Calculated properties

WC predicts that the barium rhodium cobalt arsenide BaRhCoAs$_2$ (No. 119) has a volume of 20.0 A^3/atom.